DFT results

Crystal & System & Theory & Remark & Result \\
\hline
the gas-phase reaction GeH3Me → GeH2 + CH4 & - & transition-state theory on CCSD(T)//PBE0-D3(BJ) & not checked against measurements & log10 k$_{uni}$ (s⁻¹) in the high-pressure limit at 200 °C -13.7; log10 k$_{uni}$ (s⁻¹) in the high-pressure limit at 300 °C -8.8; log10 k$_{uni}$ (s⁻¹) in the high-pressure limit at 400 °C -5.4 \\
gaseous SiCl4 & name: silicon tetrachloride & r²SCAN-D4//ωB97X-D3(BJ) & not checked against measurements & vertical detachment energy of the anion 2.89 eV \\